Computed values

1. lone Co atom adsorbed on Ti(0001) with both in-plane lattice constants expanded by 3%: r2SCAN+rVV10 (remark: not checked against measurements; the adatom is metastable, as it's lower once it enters or rearranges the surface; functionals disagree on its spin) ΔE_hop, easy direction 0.063 eV